We ran r2SCAN+D4 on LuOCl (Pmmn, #59) and found that its volume is 20.8 Å^3/atom. We ran r²SCAN on CaFe<sub>3</sub>O<sub>5</sub> (Cmcm, #63) and found that its formation enthalpy is -1.99 eV/atom. When Mo<sub>4</sub>CrB<sub>14</sub> (R-3m, #166) is calculated with GGA-PBE, the total magnetic moment per atom is 0.00 μB per atom. When Sc<sub>2</sub>IrPt (Fm-3m, #225) is calculated with GGA-PBE, the total magnetic moment per atom is 0.00 μB per atom. When Mg<sub>2</sub>TiTcO<sub>6</sub> (R3, #146) is calculated with r2SCAN+U, the highest magnetic moment on any atom is 1.63 μB, the volume magnetization μ<sub>0M</sub> is 0.00 T and the energy change from FM to the most stable non-FM ordering is -20 meV per magnetic atom. We ran GGA-PBE on Sc2Be3C3 (P63/mmc) and found that its total magnetic moment per atom is 0.00 μB per atom. When HT-CuCN (R3m) is calculated with r²SCAN (remark: without LO-TO splitting), the highest phonon wavenumber at q = 0 (without LO–TO splitting) is 2201 cm-1. We ran GGA-PBE on Ba<sub>2</sub>TiSnO<sub>6</sub> (P4/mmm, #123) and found that its volumetric mass density is 6.48 g cm⁻³, its energy above the convex hull of competing phases is 11 meV atom⁻¹ and its crystal binding energy relative to isolated atoms is 5.72 eV/atom.